Compound	Space group	Case	Theory	Remark	Result	experiment
NiAgSe3	#12	-	r²SCAN	-	smallest interatomic separation 2.382 Å	-
ScAg4	#87	(1 1 0) surface, film thickness 9.2 Å	HSE	-	near-Fermi-level density of states (DOS, window half-width ≈ 0.2 eV) 0.439 states/eV per atom	-
YRh2PtB	P2/m	Hf substituting for Y, 1 in 6	DFT-LDA	doubtful: it includes the strain energy of another functional's geometry	ΔE_sub 0.72 eV	-
SrS3	#41	-	HSE	-	unit-cell parameter a 6.989 Å; b-axis length 8.074 Å; c lattice constant 7.213 Å; ρ_calc 2.999 g/cm^3; average nearest-neighbor distance ⟨d_NN⟩ 2.303 Å; smallest interatomic separation 2.068 Å	-
In3GaSe3S	-	Zn substituting for Ga (next to 1 In, 1 S and 2 Se) in a sheet, 1 in 4	r²SCAN	-	total magnetization of the cell 1 μB; maximum spin magnetic moment on a single atom 0.132 μB	-
Zn2GeSiAs4	#82	-	GGA-PBEsol	-	bulk modulus B_0 72 GPa	-
Fe2Pd8Sb	#12	-	PET-OMat-S (machine-learned potential)	-	bulk modulus B_0 143 GPa	-
Ca3Cd4	#71	-	r2SCAN+D4	-	near-Fermi-level density of states (DOS, window half-width ≈ 0.4 eV) 0.609 states/eV per atom	-
Pd8SbP2	#12	(1 0 0) surface, film thickness 7.1 Å	r²SCAN	-	surface energy 1.15 J m-2	-
Co2N	-	(100)-oriented film, ca. 8 Å thick, outermost cobalt exchanged for iridium	vdW-DF3-opt1	-	near-Fermi-level density of states (DOS, window half-width ≈ 0.2 eV) 0.867 states/eV per atom	-
ScCu2AlGa2	Cccm	-	HSE	-	computed E_gap 0.00 eV	-
L10 CoNi	#123	neutral Vac_Co, supercell size: 32 atoms	PBEsol+DMFT	-	maximum dynamically screened moment of a d shell in the paramagnetic state 1.205 μB; maximum short-time (τ = 0) d-shell moment 1.739 μB	-
Na2MoO4	Fddd	neutral Mo vacancy, 28-atom cell	r²SCAN	-	computed largest E_g near the Fermi energy 3.476 eV; computed energy of the lowest unoccupied state relative to the highest occupied state 3.476 eV	undoped Na2MoO4 (Fd-3m): optical gap 4.57 eV (absorption edge from [F(R)hv]^2 plot, UV-Vis diffuse reflectance)
AgBF4	#63	O_F (site 1 of 2), substitution level 1/24	HSE	-	computed largest E_g near the Fermi energy 2.962 eV; computed energy of the lowest unoccupied state relative to the highest occupied state 1.970 eV; total magnetization of the cell 1 μB; maximum spin magnetic moment on a single atom 0.402 μB	-
Co3NiAl3	#160	(11-20) surface, film thickness 4.0 Å	MEAM (force field)	-	surface energy 1.52 J m-2	-
NbW4CN4	#156	P_N (site 3 of 4), x_P = 25%	r²SCAN	-	unit-cell parameter a 2.944 Å; c lattice constant 14.94 Å; average of the 6 shortest interatomic distances from the doping site 2.471 Å; volumetric strain based on volume per atom 7.955 %	-